DFT results

ordered In0.5Ga0.5Sb (P3m1, trigonal), biaxial ε∥ = -1%, (0001) plane | rSCAN | calculated E_gap 0.00 eV; vs observed: unstrained In0.5Ga0.5Sb (alloy, F-43m): band gap = 0.43 eV
CSi3 (P3m1, trigonal) | PET-MAD-S 1.6 (machine-learned potential) | VRH shear modulus G 71.04 GPa | Hill Young's modulus EH 176.5 GPa | single-crystal elastic constant C11 173.4 GPa | single-crystal elastic constant C12 50.39 GPa | single-crystal elastic constant C13 75.53 GPa | single-crystal elastic constant C33 337.1 GPa
ordered Ga0.5Al0.5Sb (Cm, monoclinic) | GGA-PBEsol | volume 28.9 A^3/atom
MnCdGeO5 (C2/c, monoclinic) | PBE+U | volume 12.0 A^3/atom
C15 Cr2Nb, biaxial ε∥ = +3%, (001) plane | SevenNet-l3i5 (machine-learned potential) | E_strain 16.95 meV per atom | mean biaxial stress (tension positive) 6.321 GPa
WCrTe4 (P-6m2) | GGA-PBE | net magnetization 0.34 μB per atom
platinum gallium antimonide Pt2GaSb (Pmn21, orthorhombic), biaxial ε∥ = +2.4%, (001) plane | PET-OMAD-S (machine-learned potential) | E_strain 10.27 meV per atom | mean biaxial stress (tension positive) 3.777 GPa
ordered Mg0.75Zn0.25O (R-3m, rhombohedral), biaxial ε∥ = -1.5%, (10-10) plane | GGA-PBEsol | volume 9.2 A^3/atom
ZnAl2Te4, sheet | HSEsol (remark: doubtful: this k-mesh is coarse for a metal) | work function Φ 3.51 eV
nickel cadmium telluride Ni3Cd3Te4 (Pm, monoclinic) | GGA-PBEsol | volume 22.1 A^3/atom
MoSTe (Cm, monoclinic) | PW91 | calculated E_gap 0.68 eV
barium aluminum zirconium oxide BaAl2ZrO6 (R32, rhombohedral) | SevenNet-l3i5 (machine-learned potential) (remark: without LO-TO splitting) | maximum zone-center phonon frequency (no LO-TO splitting) 720 1/cm
HfGeSi2O8 (I-4, tetragonal) | SevenNet-0 (machine-learned potential) | volume 9.5 A^3/atom
FeNi2 (Cmmm) | DFT-LDA (remark: doubtful: it includes the strain energy of another functional's geometry) | formation energy per atom -0.02 eV atom⁻¹
HfGe3O8 (Immm) | HSE | calculated minimum vertical band gap 3.095 eV
GdRuGa3 (Pm-3m) | PBE+U | largest local magnetic moment (spin contribution) 6.920 Bohr magnetons
SnZrF6, sheet, +1% biaxial strain in its plane | GGA-PBE | avg. NN distance rNN 2.082 Å | thickness t measured between outermost atomic centres 4.378 Å | shortest Zr–neighbor distance in the first coordination shell 2.051 Å | longest center-to-vertex distance in the Zr coordination polyhedron 2.266 Å
B6N5P (Cm), +1% biaxial strain in the (010) plane | GFN1-xTB (tight binding) | volume 7.0 A^3/atom
Al2Ga3N2Sb3 (Cm, monoclinic) | PET-OMat-S (machine-learned potential) | VRH shear modulus G 28.89 GPa | Hill Young's modulus EH 76.36 GPa | isotropic Poisson ratio (VRH) 0.321 | vL (polycrystal) 4.544 km/s | speed of sound (shear waves, polycrystal) 2.332 km/s | Debye temperature ΘD from the average sound velocity 284.1 K
Mn-Ni-Zn compound Mn2NiZn (P4/mmm, tetragonal), [100] axis strained uniaxially by +2% | r2SCAN+rVV10 | calculated E_gap 0.00 eV
ZnHg6SeTe6 (R3m, rhombohedral), biaxial ε∥ = +1%, (0001) plane | PET-OMAD-S (machine-learned potential) | volume 33.2 A^3/atom
Co3Ge2S2 (R-3m, rhombohedral), [0001] axis strained uniaxially by -1.2% | GGA-PBEsol | volume 13.1 A^3/atom
titanium tin sulfide TiSnS4, ultrathin sheet | PW91 | DOS near EF (about ±0.2 eV) 0.129 states/eV per atom
Zn4ZrP2As2 (P4/mmm) | GGA-PBEsol | length of lattice vector a 3.901 Å | c-axis lattice parameter 11.38 Å | crystallographic density Dx 5.415 g/cm3 | avg. NN distance rNN 2.456 Å
AgNa2N (P4/mmm) | GGA-PBEsol | formation energy per atom 0.21 eV atom⁻¹
cobalt chloride CoCl2, ultrathin sheet, εxx = +4%, other strain components zero, x ∥ shortest lattice vector | r²SCAN | largest local magnetic moment (spin contribution) 2.639 Bohr magnetons
ordered Nb0.5Ta0.5C (P4/mmm, tetragonal) | PW91 | formation energy per atom -0.69 eV atom⁻¹
K5PS4Cl2 (Amm2, orthorhombic) | GGA-PBEsol | conduction-band effective mass 1.39 m_e
BeCd3S2Se2 (P3m1, trigonal) | HSE | calculated E_gap 1.98 eV
Ag-Pt compound Ag3Pt (Pm-3m, cubic), +2.25% biaxial strain in (001), no Poisson relaxation | PET-OMAD-S (machine-learned potential) | E_strain 13.74 meV per atom | mean biaxial stress (tension positive) 5.879 GPa
copper zinc oxide CuZn3O4 (C2/m, monoclinic), -1.5% biaxial strain in (001), no Poisson relaxation | r²SCAN | net magnetization 0.12 μB per atom
Eu-Au-Sn compound EuAu2Sn (Fm-3m, cubic), biaxial ε∥ = -1.2%, (110) plane | GGA-PBEsol (remark: doubtful) | DOS near EF (about ±0.2 eV) 1.034 states/eV per atom | spin polarization near EF 66.28 %